compound & space group & system & method & result \\
\hline
chalcopyrite AgInS2 & I-42d & Ga substituting for In, 1 in 10 & DFT (r2SCAN) & cell parameter a 5.880 Å; cell parameter along the c axis 11.24 Å; mean distance between the dopant and its 4 nearest neighbours 2.297 Å; per-atom volume change ΔV/V_0 -1.348 % \\
Ir2RhAl8 & - & (001) film, about 11 Å thick (on the ordered crystal's own axes) & DFT (PBEsol) & cell parameter a 3.968 Å; lattice parameter b 7.212 Å; mean nearest-neighbor separation 2.518 Å; geometric thickness (center to center of the outermost atoms) 9.589 Å \\
ordered AlP0.5As0.5 & P-1, no. 2 & - & DFT (PBEsol) & cell parameter a 3.650 Å; lattice parameter b 6.354 Å; cell parameter along the c axis 6.879 Å; D_calc 3.926 g/cm^3; mean nearest-neighbor separation 2.533 Å; avg. distance from Al to its 6 NNs 2.568 Å \\
ordered In1.5Al0.5O3 & P-6m2, no. 187 & - & hybrid DFT (HSE06) & cell parameter a 3.408 Å; cell parameter along the c axis 12.08 Å; D_calc 6.389 g/cm^3; mean nearest-neighbor separation 2.018 Å; smallest interatomic separation 1.834 Å \\